Stillinger-Weber (force field) run on Cd3ZnS3Te (P3m1), at 3 GPa finished: volume = 24.4 Å³ per atom
rev-vdW-DF2 run on trigonal BaB2F8 (P-3m1, trigonal) finished: energy of formation = -3.29 eV per atom
r2SCAN meta-GGA run on tetragonal MgLi2SnS4 (I-42m, tetragonal) finished: mean electron mass = 0.37 electron masses
r2SCAN meta-GGA run on orthorhombic Cu3Co4Ni5 (Pmm2, orthorhombic), P = 10 GPa finished: density of states within about 0.4 eV of the Fermi level = 0.910 states/eV per atom, spin polarisation near the Fermi level = -68.23 %, largest spin moment on one atom = 1.969 μB
PBEsol+SOC run on TlNiInF6 (P312) finished: net moment = 0.22 μB per atom
DFT (PBEsol) run on tetragonal Ga5Al2Sb7 (I-4m2, tetragonal), -2.4% axial strain in the [001] direction (remark: doubtful: the gap is so narrow that the bands may be inverted) finished: mean electron mass = 0.03 electron masses
DFT-LDA run on As4Se2S3 (C2/c) finished: theoretical smallest direct gap = 0.702 eV
SevenNet-0 (machine-learned potential) run on rhombohedral AuIn2Bi (R3m, rhombohedral) finished: elastic constant C44 = 5.64 GPa, Poisson's ratio (Hill average) = 0.443, longitudinal speed of sound in a polycrystal = 2.261 km/s, transverse speed of sound in a polycrystal = 0.726 km/s, elastic Debye temperature = 81.44 K
rev-vdW-DF2 run on trigonal Se (P3_121, trigonal), under +3% shear between [11-20] and [0001] (remark: doubtful: it relaxed to a cell whose proportions differ from the given one's by over 8%) finished: hole mass (harmonic mean over directions) = 0.211 m_e, median energy of the optical transitions = 2.283 eV, energy relative to the unstrained cell = 2.390 meV/atom, shear stress = 1.018 GPa [experimental value: unstrained Se (trigonal, P3121): hole mass 1.4 m_e (density-of-states)]
r2SCAN meta-GGA run on orthorhombic TiGe2 (Pnma, orthorhombic), lattice fixed to that of WGe2 (remark: doubtful: a control may not isolate what it is meant to, or may not be quite as described) finished: density of states within about 0.4 eV of the Fermi level = 0.363 states/eV per atom
r2SCAN meta-GGA run on hexagonal Ta2Nb2CrN5 (P-6m2, hexagonal) finished: volume = 10.4 Å³ per atom
r2SCAN meta-GGA run on tetragonal TiRu2Al (P4/mmm, tetragonal) finished: energy of formation = -0.83 eV per atom